{"formula": "LuIn3GaN5", "sg": "R3m, rhombohedral", "xc": "SOGGA", "remark": "doubtful: the gap is so narrow that the bands may be inverted", "conduction-band effective mass [m₀]": 0.06}
{"formula": "SrB2Se4", "sg": "Cccm, orthorhombic", "xc": "PBEsol", "conduction-band effective mass [m₀]": 0.51}
{"formula": "Ba4TeSeH4", "sg": "Cmmm", "xc": "MS2", "conduction-band effective mass [m₀]": 0.49}
{"formula": "YInSe2", "sg": "R3m, rhombohedral", "xc": "r2SCAN", "conduction-band effective mass [m₀]": 0.49}
{"formula": "MgCd3Se3S", "sg": "R3m, rhombohedral", "xc": "LDA", "conduction-band effective mass [m₀]": 0.10}
{"formula": "LuH2Br", "sg": "R-3m, rhombohedral", "xc": "optB88-vdW", "conduction-band effective mass [m₀]": 0.62}
{"formula": "Lu2S2Se", "sg": "Immm, orthorhombic", "xc": "r2SCAN", "conduction-band effective mass [m₀]": 0.39}
{"formula": "Al4AsSb3", "sg": "Amm2, orthorhombic", "xc": "r2SCAN", "conduction-band effective mass [m₀]": 0.15}
{"formula": "Ga4AlAs2N3", "sg": "P1, triclinic", "xc": "PBEsol", "conduction-band effective mass [m₀]": 0.09}
{"formula": "InCdBiCl6", "sg": "P312, trigonal", "xc": "r2SCAN+SOC", "conduction-band effective mass [m₀]": 1.36}
{"formula": "BiSb3STe5", "sg": "R3m, rhombohedral", "xc": "HSE06", "conduction-band effective mass [m₀]": 0.36}
{"formula": "Zn5STe4", "sg": "I-4", "xc": "r2SCAN+rVV10", "conduction-band effective mass [m₀]": 0.12}